Computed values

* reactant complex (RC) of the protolysis SiH2I2(g) + HN(CH3)2(g) → SiHI2N(CH3)2(g) + H2(g), spin multiplicity 1: ωB97X-D3(BJ) H–H distance (bond formed in the reaction) 2.72 Å, Mayer bond index for the H-H bond formed by the reaction 0.00
* transition state of the gas-phase silylation WH2Cp2 + SiHCl3 → WH(SiCl3)Cp2 + H2, S = 0 pathway: ωB97X-D3(BJ) H–H bond-forming distance 0.77 Å, Mayer bond order of the forming H-H bond 0.84
* transition state of the gas-phase protolysis MoHCp(CO)3 + HCOOH → Mo(HCOO)Cp(CO)3 + H2, S = 0 pathway: ωB97X-D3(BJ) H–H bond-forming distance 0.80 Å, Mayer bond order of the forming H-H bond 0.74